Within Stillinger-Weber (force field), Zn2SeTe [R3m, rhombohedral] (+1% biaxial strain in the (0001) plane) is found to have an E_strain of 2.307 meV/atom and an average in-plane normal stress (+ tensile, − compressive) of 1.392 GPa.
Within rigid-ion Morse (force field), Mg3ZnO4 (magnesium zinc oxide) [P-6m2, hexagonal] (+1.5% biaxial strain in the (0001) plane, other dimensions held) is found to have an E_strain of 4.812 meV/atom and an average in-plane normal stress (+ tensile, − compressive) of 4.391 GPa.
Within r2SCAN+D3(BJ), 2H-tungsten disulfide [P63/mmc, hexagonal] (+1% uniaxial strain along [11-20]) is found to have an E_strain of 1.277 meV/atom and a longitudinal stress in uniaxial tension (+) or compression (−) of 2.335 GPa.
Within rVV10, montroydite (mercury(II) oxide) (+3.38% shear strain between [100] and [001]) is found to have an E_strain of 0.510 meV/atom and a shearing stress of 0.285 GPa.
Within DFT-r2SCAN, Al3P2As [P3m1, trigonal] (+0.75% biaxial strain in the (0001) plane) is found to have an E_strain of 1.416 meV/atom and an average in-plane normal stress (+ tensile, − compressive) of 1.418 GPa.
wurtzite GaP [P63mc] (+0.5% biaxial strain in the (11-20) plane) was studied in DFT-PBEsol, where its E_strain equals 0.473 meV/atom and its average in-plane normal stress (+ tensile, − compressive) equals 0.926 GPa.
YCrF6 (yttrium chromium fluoride) [R-3, rhombohedral] (-1.5% biaxial strain in the (0001) plane) was studied in PET-OMat-S (machine-learned potential), where its E_strain equals 0.647 meV/atom and its average in-plane normal stress (+ tensile, − compressive) equals -0.191 GPa.
BaSrScNbO6 [Cm, monoclinic] (+1% biaxial strain in the (001) plane) was studied in PET-MAD-S 1.6 (machine-learned potential), where its E_strain equals 2.364 meV/atom and its average in-plane normal stress (+ tensile, − compressive) equals 2.782 GPa.
CaSbO2Cl [P21/m] (+2% biaxial strain in the (001) plane) was studied in PBEsol+D3(BJ), where its E_strain equals 3.976 meV/atom and its average in-plane normal stress (+ tensile, − compressive) equals 1.894 GPa.
Within Stillinger-Weber (force field), Cd2Hg3S3Se2 [Imm2] (+1.2% biaxial strain in the (001) plane) is found to have an E_strain of 2.006 meV/atom and an average in-plane normal stress (+ tensile, − compressive) of 1.014 GPa.
Al3BP3As [Pmm2] (-0.75% biaxial strain in the (001) plane) was studied in GFN1-xTB (tight binding), where its E_strain equals 0.795 meV/atom and its average in-plane normal stress (+ tensile, − compressive) equals -0.914 GPa.
Within PET-OMAD-S (machine-learned potential), ReB2-type ruthenium diboride (+1% uniaxial strain along [0001]) is found to have an E_strain of 1.594 meV/atom and a longitudinal stress in uniaxial tension (+) or compression (−) of 6.055 GPa.
the Y-Ru-Au compound Y3Ru2Au [P4/mmm, tetragonal] (+3% uniaxial strain along [100]) was studied in DFT-PBEsol (remark: doubtful), where its E_strain equals 7.010 meV/atom.
Within DFT-PBEsol, scheelite lutetium orthovanadate (-1% biaxial strain in the (110) plane) is found to have an E_strain of 1.552 meV/atom and an average in-plane normal stress (+ tensile, − compressive) of -2.187 GPa.
In2Ga2PSb3 [P3m1, trigonal] (+1.6% uniaxial strain along [0001], other dimensions held) was studied in r2SCAN+rVV10, where its E_strain equals 2.732 meV/atom and its longitudinal stress in uniaxial tension (+) or compression (−) equals 1.833 GPa.
Within PET-MAD-S 1.6 (machine-learned potential), Al2B3N5 [R3m, rhombohedral] (-2.25% biaxial strain in the (0001) plane) is found to have an E_strain of 17.38 meV/atom and an average in-plane normal stress (+ tensile, − compressive) of -16.89 GPa.
Mg4SSe3 [Pm-3m, cubic] (+0.8% uniaxial strain along [110]) was studied in BLYP, where its E_strain equals 0.451 meV/atom and its longitudinal stress in uniaxial tension (+) or compression (−) equals 0.828 GPa.
RbK3Na2As2 (rubidium potassium sodium arsenide) [P3m1, trigonal] (-3% uniaxial strain along [11-20]) was studied in vdW-DF-cx, where its E_strain equals 2.840 meV/atom and its longitudinal stress in uniaxial tension (+) or compression (−) equals -0.942 GPa.
In3Ga3Sb2P4 [Cm, monoclinic] (+1.6% biaxial strain in the (001) plane, other dimensions held) was studied in CHGNet 0.3.0+D3(BJ) (machine-learned potential), where its E_strain equals 4.823 meV/atom and its average in-plane normal stress (+ tensile, − compressive) equals 1.804 GPa.
ScAlPAs [R3m, rhombohedral] (+1% biaxial strain in the (11-20) plane) was studied in DFT-r2SCAN, where its E_strain equals 1.851 meV/atom and its average in-plane normal stress (+ tensile, − compressive) equals 1.216 GPa.
Within PBEsol+U, zinc cyanamide [R-3m, rhombohedral] (-0.8% biaxial strain in the (11-20) plane) is found to have an E_strain of 1.502 meV/atom and an average in-plane normal stress (+ tensile, − compressive) of -2.590 GPa.
SnFe3Ge2 (tin iron germanide) [P6/mmm, hexagonal] (-1% uniaxial strain along [11-20]) was studied in SevenNet-l3i5 (machine-learned potential), where its E_strain equals 0.656 meV/atom and its longitudinal stress in uniaxial tension (+) or compression (−) equals -1.415 GPa.
Within PET-MAD-S 1.6 (machine-learned potential), LaPbSbO6 [P312, trigonal] (+2% biaxial strain in the (11-20) plane) is found to have an E_strain of 6.098 meV/atom and an average in-plane normal stress (+ tensile, − compressive) of 3.177 GPa.
Within WC, B1 magnesium selenide (-3% biaxial strain in the (001) plane) is found to have an E_strain of 18.54 meV/atom and an average in-plane normal stress (+ tensile, − compressive) of -5.194 GPa.